When LaLu3N2Se2F2 in No. 8 ((010)-plane biaxial strain: +1%, cell clamped out of plane) is calculated with DD-r²SCANH+SOC, the theoretical energy band gap is 2.94 eV.
We ran HSE06 on Pd2Ga2Al in No. 164 and found that its theoretical energy band gap is 0.00 eV.
We ran SCAN on zinc silicon arsenide in No. 160 (biaxially strained by +1% in the (11-20) plane) and found that its theoretical energy band gap is 0.00 eV. Measurements on unstrained ZnSiAs2 (chalcopyrite, I-42d) find a band gap of 1.7 eV (300 K, direct).
We ran HSE12+SOC on In5GaN6 in No. 157 and found that its theoretical energy band gap is 1.37 eV.
We ran AM05 on In2GaAlP4 in Cm (-3.6% biaxial strain in the (100) plane) and found that its theoretical energy band gap is 0.96 eV. Experiment gives unstrained Al0.25Ga0.25In0.5P (alloy, F-43m) a band gap of 2.25 eV (disordered alloy, at direct-indirect crossover composition).
We ran PBEsol on BaSb2Al2O7 in No. 155 (uniaxial [11-20] strain of +2.4%, laterally clamped) and found that its theoretical energy band gap is 3.35 eV.
We ran HSE06 on Fe6AlGe in No. 123 (remark: doubtful: it relaxed to a cell whose proportions differ from the given one's by over 8%) and found that its theoretical energy band gap is 0.00 eV.
When Na3Tl2Br5 in No. 12 is calculated with HSE06, the theoretical energy band gap is 4.34 eV.
We ran HSE06 on Sc2NbZn in No. 123 (biaxially strained by -1.2% in the (100) plane) and found that its theoretical energy band gap is 0.00 eV.
When BaCaGa4O8 in No. 44 (pressure: 20 GPa) is calculated with r2SCAN, the theoretical energy band gap is 4.18 eV.
When BaCu2Si2N in No. 139 is calculated with r2SCAN, the theoretical energy band gap is 0.00 eV.
When CsKPb2O3 in C2 is calculated with AK13, the theoretical energy band gap is 2.97 eV.
We ran PBEsol on palladium diantimonide in No. 58 (ε_[010] = -2.4%, uniaxial) and found that its theoretical energy band gap is 0.00 eV. Experimentally, unstrained PdSb2 (Pa-3) has a band gap of 0 eV (a metal, no gap).
We ran PBEsol on Ac4Se3STe2 in No. 8 and found that its theoretical energy band gap is 1.85 eV.
We ran CAM-B3LYP on Li2LuBiTe4 in P2/m and found that its theoretical energy band gap is 4.09 eV.
We ran PBEsol on Mg2CdSc6In3 in No. 12 ((100)-plane biaxial strain: +2.4%, cell clamped out of plane) and found that its theoretical energy band gap is 0.00 eV.
When MnInSi in No. 47 is calculated with PBEsol, the theoretical energy band gap is 0.00 eV.
When Hf3Zr in Pmm2 is calculated with HSE06, the theoretical energy band gap is 0.00 eV.
When LaCuSeTe in No. 166 is calculated with LDA, the theoretical energy band gap is 0.47 eV.
We ran HSE06 on SnCSi6 in Cm and found that its theoretical energy band gap is 0.00 eV.
When rock-salt lead selenide in No. 225 is calculated with PBEsol, the theoretical energy band gap is 0.17 eV. As measured, it has a band gap of 0.28 eV (direct).
When YPt2Cu in No. 139 is calculated with M06-SX, the theoretical energy band gap is 0.00 eV.
When ZrSiC2 in No. 156 (biaxially strained by +1.2% in the (0001) plane) is calculated with TASK, the theoretical energy band gap is 1.41 eV.
When NaMgAs in No. 216 is calculated with LDA, the theoretical energy band gap is 1.03 eV.